First-principles data

Calculations on orthorhombic Mg8Pt2Cu (space group Immm) with DFT-r2SCAN yield a states at the Fermi level per eV per atom of its element (Pt 5d) of 0.13 and a states at the Fermi level per eV per atom of its element (Cu 3d) of 0.061. With DFT-r2SCAN, we obtain for rhombohedral Sr3Pd7Ga2 (space group R-3m) a states at the Fermi level per eV per atom of its element (Sr 4d) of 0.28, a states at the Fermi level per eV per atom of its element (Pd 4d) of 0.16, a states at the Fermi level per eV per atom of its element (Ga 4s) of 0.050 and a states at the Fermi level per eV per atom of its element (Ga 4p) of 0.47. With DFT-r2SCAN, we obtain for monoclinic RhPtGe2 (space group P21/m) a states at the Fermi level per eV per atom of its element (Rh 4d) of 0.16, a states at the Fermi level per eV per atom of its element (Pt 5d) of 0.087, a states at the Fermi level per eV per atom of its element (Ge 4s) of 0.023 and a states at the Fermi level per eV per atom of its element (Ge 4p) of 0.11. Calculations on tetragonal Mn2CoPd (space group P4/mmm) with DFT-r2SCAN yield a states at the Fermi level per eV per atom of its element (Mn 3d) of 0.19, a states at the Fermi level per eV per atom of its element (Co 3d) of 0.29 and a states at the Fermi level per eV per atom of its element (Pd 4d) of 0.12. With DFT-r2SCAN, we obtain for tetragonal RhPt12Zn3 (space group P4/mmm) a states at the Fermi level per eV per atom of its element (Rh 4d) of 1.22, a states at the Fermi level per eV per atom of its element (Pt 5d) of 0.87 and a states at the Fermi level per eV per atom of its element (Zn 3d) of 0.011. Calculations on monoclinic Ni3IrTe8 (space group C2/m) with r2SCAN+rVV10 yield a states at the Fermi level per eV per atom of its element (Ni 3d) of 0.44, a states at the Fermi level per eV per atom of its element (Ir 5d) of 0.23, a states at the Fermi level per eV per atom of its element (Te 5s) of 0.022 and a states at the Fermi level per eV per atom of its element (Te 5p) of 0.37. Calculations on monoclinic ScPd8In2 (space group C2/m) with DFT-r2SCAN yield a states at the Fermi level per eV per atom of its element (Sc 3d) of 0.46, a states at the Fermi level per eV per atom of its element (Pd 4d) of 0.28, a states at the Fermi level per eV per atom of its element (In 5s) of 0.097 and a states at the Fermi level per eV per atom of its element (In 5p) of 0.39. With DFT-r2SCAN, we obtain for monoclinic Co2Rh4Pt3 (space group C2/m) a states at the Fermi level per eV per atom of its element (Co 3d) of 0.92, a states at the Fermi level per eV per atom of its element (Rh 4d) of 1.16 and a states at the Fermi level per eV per atom of its element (Pt 5d) of 0.72. With DFT-r2SCAN, we obtain for tetragonal BaPdZn6 (space group P4/mmm) a states at the Fermi level per eV per atom of its element (Ba 5d) of 0.97, a states at the Fermi level per eV per atom of its element (Pd 4d) of 0.13 and a states at the Fermi level per eV per atom of its element (Zn 3d) of 0.006. Calculations on monoclinic Ca2Pd2P (space group C2/c) with DFT-r2SCAN yield a states at the Fermi level per eV per atom of its element (Ca 3d) of 0.17, a states at the Fermi level per eV per atom of its element (Pd 4d) of 0.15 and a states at the Fermi level per eV per atom of its element (P 3p) of 0.34. Calculations on tetragonal Co2NiP (space group I-4) with DFT-r2SCAN yield a states at the Fermi level per eV per atom of its element (Co 3d) of 0.59, a states at the Fermi level per eV per atom of its element (Ni 3d) of 0.35 and a states at the Fermi level per eV per atom of its element (P 3p) of 0.13. Calculations on CaPtCuAl5 (space group Imm2) with DFT-r2SCAN yield a states at the Fermi level per eV per atom of its element (Ca 3d) of 0.22, a states at the Fermi level per eV per atom of its element (Pt 5d) of 0.15, a states at the Fermi level per eV per atom of its element (Cu 3d) of 0.060 and a states at the Fermi level per eV per atom of its element (Al 3p) of 0.22. Calculations on tetragonal YTi4Rh5 (space group P4/mmm) with DFT-r2SCAN yield a states at the Fermi level per eV per atom of its element (Y 4d) of 0.45, a states at the Fermi level per eV per atom of its element (Ti 3d) of 0.99 and a states at the Fermi level per eV per atom of its element (Rh 4d) of 0.53. Calculations on rock salt mercury selenide with DFT-r2SCAN yield a states at the Fermi level per eV per atom of its element (Hg 5d) of 0.11 and a states at the Fermi level per eV per atom of its element (Se 4p) of 0.95. Calculations on orthorhombic YMg2GaGe2 (space group Pmc21) with DFT-r2SCAN yield a states at the Fermi level per eV per atom of its element (Y 4d) of 0.83, a states at the Fermi level per eV per atom of its element (Ga 4s) of 0.10, a states at the Fermi level per eV per atom of its element (Ga 4p) of 0.33, a states at the Fermi level per eV per atom of its element (Ge 4s) of 0.035 and a states at the Fermi level per eV per atom of its element (Ge 4p) of 0.27. With DFT-r2SCAN, we obtain for tetragonal Li2AgIn8 (space group P4/mmm) a states at the Fermi level per eV per atom of its element (Ag 4d) of 0.071, a states at the Fermi level per eV per atom of its element (In 5s) of 0.13 and a states at the Fermi level per eV per atom of its element (In 5p) of 0.36. With DFT-r2SCAN, we obtain for cubic MnCuZn2 (space group Fm-3m) a states at the Fermi level per eV per atom of its element (Mn 3d) of 0.55, a states at the Fermi level per eV per atom of its element (Cu 3d) of 0.11 and a states at the Fermi level per eV per atom of its element (Zn 3d) of 0.008. Calculations on CoPt2 (space group P-3m1) with DFT-r2SCAN yield a states at the Fermi level per eV per atom of its element (Co 3d) of 1.24 and a states at the Fermi level per eV per atom of its element (Pt 5d) of 0.52. Calculations on cubic ZrCd3 (space group Pm-3m) with DFT-r2SCAN yield a states at the Fermi level per eV per atom of its element (Zr 4d) of 2.12 and a states at the Fermi level per eV per atom of its element (Cd 4d) of 0.015. With DFT-r2SCAN, we obtain for Sr5Pt19 (space group R-3m) a states at the Fermi level per eV per atom of its element (Sr 4d) of 0.12 and a states at the Fermi level per eV per atom of its element (Pt 5d) of 0.58. With DFT-r2SCAN, we obtain for tetragonal TaMo3 (space group P4/nmm) a states at the Fermi level per eV per atom of its element (Ta 5d) of 0.28 and a states at the Fermi level per eV per atom of its element (Mo 4d) of 0.29. With DFT-r2SCAN, we obtain for orthorhombic Sc2CoNiIn4 (space group Amm2) a states at the Fermi level per eV per atom of its element (Sc 3d) of 0.87, a states at the Fermi level per eV per atom of its element (Co 3d) of 1.19, a states at the Fermi level per eV per atom of its element (Ni 3d) of 0.41, a states at the Fermi level per eV per atom of its element (In 5s) of 0.030 and a states at the Fermi level per eV per atom of its element (In 5p) of 0.32. With DFT-r2SCAN, we obtain for tetragonal TiRh4Ga3 (space group P4/mmm) a states at the Fermi level per eV per atom of its element (Ti 3d) of 0.56, a states at the Fermi level per eV per atom of its element (Rh 4d) of 0.44, a states at the Fermi level per eV per atom of its element (Ga 4s) of 0.037 and a states at the Fermi level per eV per atom of its element (Ga 4p) of 0.21. With r2SCAN+rVV10, we obtain for orthorhombic K2BeVSe4 (space group Fddd) a states at the Fermi level per eV per atom of its element (V 3d) of 1.55 and a states at the Fermi level per eV per atom of its element (Se 4p) of 0.21. With DFT-r2SCAN, we obtain for tetragonal V4FeRu5 (space group P4/mmm) a states at the Fermi level per eV per atom of its element (V 3d) of 1.31, a states at the Fermi level per eV per atom of its element (Fe 3d) of 0.85 and a states at the Fermi level per eV per atom of its element (Ru 4d) of 0.47. With DFT-r2SCAN, we obtain for Hf4CuSi4 (space group C2/m) a states at the Fermi level per eV per atom of its element (Hf 5d) of 0.54, a states at the Fermi level per eV per atom of its element (Cu 3d) of 0.13 and a states at the Fermi level per eV per atom of its element (Si 3p) of 0.099. Calculations on PtPb2 (space group I4/mcm) with DFT-r2SCAN yield a states at the Fermi level per eV per atom of its element (Pt 5d) of 0.36, a states at the Fermi level per eV per atom of its element (Pb 6s) of 0.11 and a states at the Fermi level per eV per atom of its element (Pb 6p) of 0.37. With DFT-r2SCAN, we obtain for tetragonal VWCr2 (space group P4/mmm) a states at the Fermi level per eV per atom of its element (V 3d) of 0.54, a states at the Fermi level per eV per atom of its element (W 5d) of 0.25 and a states at the Fermi level per eV per atom of its element (Cr 3d) of 0.42. Calculations on Ti3VPt12 (space group P4/mmm) with DFT-r2SCAN yield a states at the Fermi level per eV per atom of its element (Ti 3d) of 0.25, a states at the Fermi level per eV per atom of its element (V 3d) of 0.92 and a states at the Fermi level per eV per atom of its element (Pt 5d) of 0.32. With DFT-r2SCAN, we obtain for orthorhombic Sc4AuGeC (space group Cmcm) a states at the Fermi level per eV per atom of its element (Sc 3d) of 0.55, a states at the Fermi level per eV per atom of its element (Au 5d) of 0.045, a states at the Fermi level per eV per atom of its element (Ge 4s) of 0.007, a states at the Fermi level per eV per atom of its element (Ge 4p) of 0.088 and a states at the Fermi level per eV per atom of its element (C 2p) of 0.075. Calculations on Sr2Pd3Zn (space group P63/mmc) with DFT-r2SCAN yield a states at the Fermi level per eV per atom of its element (Sr 4d) of 0.51, a states at the Fermi level per eV per atom of its element (Pd 4d) of 0.13 and a states at the Fermi level per eV per atom of its element (Zn 3d) of 0.006. With DFT-r2SCAN, we obtain for hexagonal BaAuGa (space group P-6m2) a states at the Fermi level per eV per atom of its element (Ba 5d) of 0.34, a states at the Fermi level per eV per atom of its element (Au 5d) of 0.070, a states at the Fermi level per eV per atom of its element (Ga 4s) of 0.039 and a states at the Fermi level per eV per atom of its element (Ga 4p) of 0.73.